CaAgSb (Pnma), (010) surface, 6.8 Å film by DFT-PBEsol -> electron affinity (EA) 3.82 eV
MgHfAs2 (R3m), (11-20) surface, 7.6 Å film by r²SCAN+SOC -> electron affinity (EA) 4.16 eV
scandium oxychloride (ScOCl) (Pmmn, orthorhombic), atomically thin sheet, 2 layers by rVV10 -> electron affinity (EA) 4.19 eV
(100) Br5SbSr4 surface (C2/m, monoclinic), 9.2 Å film by optB86b-vdW -> electron affinity (EA) 2.19 eV
lutetium tantalate (LuTaO4) (C2/m, monoclinic), (001) slab, 13.4 Å film by DFT-PBEsol -> electron affinity (EA) 4.07 eV
(100) BGa2N3 surface (Imm2, orthorhombic), 5.9 Å film by vdW-DF2 -> electron affinity (EA) 3.87 eV
CoS2O6F2 (P-3), sheet, 1 layer by DFT-r2SCAN -> electron affinity (EA) 4.63 eV
Br6Cd2Sn (C2/m, monoclinic), atomically thin sheet, 2 layers by rVV10 -> electron affinity (EA) 4.32 eV
(001) ordered PbS0.5Se0.5 surface (P4/nmm, tetragonal), 12.3 Å film by HSE03 -> electron affinity (EA) 3.19 eV
(010) Pb5SnTe6 surface (C2/m, monoclinic), 20.4 Å film by WC -> electron affinity (EA) 3.91 eV
K5AuP2 (R-3m), (11-20) surface, 13.9 Å film by HISS+SOC -> electron affinity (EA) 1.87 eV
HfSe3, S substituting for Se (3-fold site) in a sheet, 1 in 48 by DFT (LDA) -> electron affinity (EA) 5.01 eV
CaI6Sr2, atomically thin sheet by HISS -> electron affinity (EA) 2.22 eV
(010) Al2B2GaN5 surface (Imm2, orthorhombic), 7.1 Å film by DFT-r2SCAN -> electron affinity (EA) 2.12 eV
rubidium metaphosphate (RbPO3) (P21/c, monoclinic), (100) slab, 11.9 Å film by DFT-PBEsol -> electron affinity (EA) 1.24 eV
LaHI2, neutral H vacancy in a sheet, 64-atom cell by DFT-PBEsol -> electron affinity (EA) 3.58 eV
Rb2RuCl4Br2 (I4/mmm), (100) surface, 14.2 Å film by DFT-HSE06 -> electron affinity (EA) 5.50 eV
Al2Ge2Yb, (0001) surface slab, about 14 Å thick, with Ga for the outermost Al by DFT-r2SCAN (remark: 4f levels left out) -> electron affinity (EA) 4.47 eV
(010) FLuO3Se surface (P21/m, monoclinic), 6.9 Å film by r²SCAN+D4 -> electron affinity (EA) 2.14 eV
F4In2Pb, neutral lead-site vacancy in a sheet, 28-atom cell by DFT-r2SCAN (remark: doubtful) -> electron affinity (EA) 5.13 eV
YNbIr2Sb2 (Pmn21), (110) surface, 8.0 Å film by DFT-r2SCAN -> electron affinity (EA) 3.69 eV
Ba2MgS2I2 (I4/mmm), (100) surface, 5.0 Å film by vdW-DF3-opt1 -> electron affinity (EA) 2.94 eV
PbSnS3 (Pnma), (010) surface, 7.8 Å film by DFT (LDA) -> electron affinity (EA) 4.17 eV
Pb5STe4 (C2/m), (010) surface, 6.7 Å film by BEEF-vdW -> electron affinity (EA) 4.50 eV